Computed values

At the DD-RSH-CAM level, H2O6P2Zr (space group P-3m1) shows a calculated band gap of 8.27 eV.